Calculated properties

Q: What does B2GP-PLYP-D3(BJ)//ωB97X-D3(BJ) give for gaseous c-C4H2F6 (name: 1,1,2,2,3,3-hexafluorocyclobutane)?
A: The vertical IE is 11.97 eV.

Q: What does transition-state theory on optB88-vdW//r²SCAN+rVV10 give for (2,4-dimethylpentadienyl)(ethylcyclopentadienyl)ruthenium adsorbed on a full inhibitor layer of butanethiol (bound by BuSH → C4H9S* + ½ H2; 5.6 per nm²), less one molecule per cell, on clean (100) surface of TiN (1.78 nm² supercell) (remark: not checked against measurements; its electronic state is in doubt; the reference layer relaxed to a lower form; with estimated vibrations)?
A: The decadic logarithm of the molecular desorption rate constant in s⁻¹ at 150 °C is 11.1 and the decadic logarithm of the molecular desorption rate constant in s⁻¹ at 250 °C is 12.6.

Q: What does rev-vdW-DF2 give for the elementary step CH₃CC* + O* → CH₂CC* + OH* on Ru(0001) (remark: this method missed its lab check)?
A: The activation energy relative to the separately adsorbed reactants is 1.51 eV.

Q: What does LAK on r²SCAN geometries give for an In atom (bonded to 5 O; 3.51 Å from the defect) at interstitial H (charge -1; as H on metal; nearest metals In at 1.7 Å, In at 2.0 Å, Ga at 3.2 Å, Ga at 3.5 Å and In at 3.5 Å) in amorphous In-Ga oxide (In:Ga = 1:1) (remark: such values missed their lab check, which had only other elements; a learned potential made the glass; usually not the lowest form at this charge; includes a lasting rearrangement of the glass)?
A: The indium-115 quadrupolar coupling C_Q is 241 MHz.